monoclinic Zn3MgS4 (Pm), (011) slab, terminated by MgZnS2 over Zn2S2, from the bulk band edges; DFT-r2SCAN; ionization energy: 6.12 eV
CrVO4-type InPO4 (Cmcm), (112) surface, ending in O over O and O, from the bulk band edges; DFT-r2SCAN; ionization energy: 8.30 eV